amorphous SiO<sub>2</sub> surface with F at an areal density of 4.1 atoms/nm², surface O atom (bonded to Si, and to B of the adsorbate; level with the adsorbate-free surface's top heavy atom) beside reacted BCl3 (split into BCl2 (on O) and Cl (on Si)), coverage 0.69 per nm² by PBEsol ΔSCF on r2SCAN+rVV10 geometries (remark: its lab check passed, but had no case like this; one small patch, and a learned potential made the glass; the surface is metastable, as it has a lower form; other products may be lower) → core-level O 1s binding energy (from the vacuum level of the adsorbate-free surface, calibrated to one measured line) 539.25 eV, core-level O 1s binding-energy shift (relative to the substrate's own line) 0.48 eV
clean (110) surface of molybdenum, O atom (bonded to C and Si, and to Mo of the surface; one of 2 alike) of intact adsorbed Si(OEt)4, coverage 0.89 per nm² by r2SCAN ΔSCF on r2SCAN+rVV10 geometries (remark: its lab check passed, but had no case like this; partly dissociated, with a bond stretched by over 18%) → core-level O 1s binding energy (from the Fermi level, calibrated to one measured line) 531.99 eV
bare (-111) surface of monoclinic HfO<sub>2</sub>, surface O atom (bonded to 3 Hf, and to Zn of the adsorbate; 0.6 Å below the adsorbate-free surface's top heavy atom) beside intact adsorbed ZnEt2, coverage 0.76 per nm² by PBEsol ΔSCF on r2SCAN+rVV10 geometries (remark: its lab check passed, but had no case like this) → core-level O 1s binding energy (from the vacuum level of the adsorbate-free surface, calibrated to one measured line) 535.32 eV, core-level O 1s binding-energy shift (relative to the substrate's own line) -0.33 eV
fluorinated wurtzite ZnO(0001), with 5.6 bridging F per nm² by HSE06 ΔSCF on r2SCAN+rVV10 geometries (remark: its lab check passed, but had no case like this; the slab has an unscreened polarization field) → core-level O 1s binding energy (interior line, about 5 Å deep, from the vacuum level, calibrated to one measured line) 535.85 eV
amorphous InGaZnO<sub>4</sub> with 6.9 OH groups/nm², surface O atom (bonded to H and Ga; accepting an H bond from O; 0.4 Å below the surface's top heavy atom) by HSE06 ΔSCF on r2SCAN+rVV10 geometries (remark: its lab check passed, but had no case like this; one small patch, and a learned potential made the glass; the surface is metastable, as it has a lower form) → core-level O 1s binding energy (from the vacuum level, calibrated to one measured line) 536.49 eV, core-level O 1s binding-energy shift (relative to the substrate's own line) 1.95 eV
clean α-Al<sub>2</sub>O<sub>3</sub>(0001) slab, surface O atom (bonded to 3 Al, and to Si of the adsorbate; 0.1 Å above the adsorbate-free surface's top heavy atom) beside the adsorbed product of the step SiMe3Cl → SiMe3* + Cl*, coverage 0.73 per nm² by PBEsol ΔSCF on r2SCAN+rVV10 geometries (remark: its lab check passed, but had no case like this; the product may have lower forms) → core-level O 1s binding energy (from the vacuum level of the adsorbate-free surface, calibrated to one measured line) 536.89 eV, core-level O 1s binding-energy shift (relative to the substrate's own line) 1.42 eV
Si(100)-(2×1) with every dimer capped by one OH and one H, the OH groups aligned on one side of the row, surface O atom (bonded to Si, and to C of the adsorbate; level with the adsorbate-free surface's top heavy atom) beside reacted CF2 (turned into CHF2 (with H from the slab, on O)), coverage 0.85 per nm² by HSE06 ΔSCF on r2SCAN+rVV10 geometries (remark: other products may be lower) → core-level O 1s binding energy (from the vacuum level of the adsorbate-free surface, calibrated to one measured line) 537.03 eV
bare TiN(100) surface, O atom (bonded to C; O-C 1.14 Å) of intact adsorbed W(CO)6, coverage 0.86 per nm² by RPBE ΔSCF on r2SCAN+rVV10 geometries (remark: its lab check passed, but had no case like this; a charge-transfer final state, so the main line may lie higher) → core-level O 1s binding energy (from the Fermi level, calibrated to one measured line) 533.42 eV
amorphous Al2O3 between TiN(001) electrodes with 5.2 more O per nm², O atom (bonded to 3 Al at 1.77 to 1.90 Å; 2.4 Å from the defect's centre; 4.1 Å into the amorphous Al2O3 from the electrode's outer plane) at an O vacancy (3.8 Å into the amorphous Al2O3 from the electrode's outer plane) in a stack by PBEsol ΔSCF on r2SCAN geometries (remark: atoms' shifts narrowly missed their lab check; one small model of the interface; the stack has a lower, rebuilt form; the oxide's binding energies are probably too high) → core-level O 1s binding energy (from the Fermi level, calibrated to one measured line) 531.66 eV
gaseous carbonyl sulfide (COS), O atom (bonded to C), isolated molecule by HSE06 ΔSCF on r2SCAN+rVV10 geometries → core-level O 1s binding energy (from the vacuum level, calibrated to one measured line) 540.39 eV, core-level O 1s binding-energy shift (relative to O bonded to 2 H in gaseous H2O) 0.50 eV
o-phase Hf<sub>0.5</sub>Zr<sub>0.5</sub>O<sub>2</sub> MIM stack (TiN(111) electrodes, O excess of 5.6 atoms nm⁻²), O atom (bonded to 2 Ti at 2.02 to 2.19 Å and 2 Zr at 2.14 to 2.23 Å; 1.6 Å into the orthorhombic Hf0.5Zr0.5O2 from the electrode's outer plane that the polarization points away from) in a stack by PBEsol ΔSCF on r2SCAN geometries (remark: atoms' shifts narrowly missed their lab check; one small model of the interface; the oxide has a head-to-head domain wall; the oxide's binding energies are probably too high) → core-level O 1s binding energy (from the Fermi level, calibrated to one measured line) 530.75 eV
bare RuAl(110) surface, O atom (in O3Ru; bonded to Ru, and to 2 Al and Ru of the surface) of reacted RuO4 (split into O2Ru (on Al and Ru) and 2 × O (on Al and Ru)), coverage 1.00 per nm² by RPBE ΔSCF on r2SCAN+rVV10 geometries (remark: its lab check passed, but had no case like this; other products may be lower) → core-level O 1s binding energy (from the Fermi level, calibrated to one measured line) 529.93 eV